Calculated properties

compound; space group; case; functional; resistivity times mean free path, ρλ (in the basal plane) [10⁻¹⁶ Ω m²]; resistivity times mean free path, ρλ (along c) [10⁻¹⁶ Ω m²]
La2Au; R-3m; in the La2Rh lattice; DFT (r2SCAN); 16.38; 15.53